Q: What does RPBE give for B2 MgAu?
A: The cell parameter a is 3.342 Å.
In experiments on it, a = 3.27 Å (cP2).

Q: What does DFT (PBEsol) give for the step along [-12-10] (that of faces tilted towards (0001)) on the (10-11) surface of Ru (P63/mmc) (unreconstructed, terrace ending in a close pair of planes, one layer high, from the vicinal (20-23) surface with terraces 10.8 Å wide, lowest-energy edge termination in PBEsol, whose least coordinated atom is Ru with 7 neighbours) (remark: such dipoles came out smaller than the few measured ones)?
A: The step dipole moment per repeat unit (positive when it reduces the work function) is 0.175 D.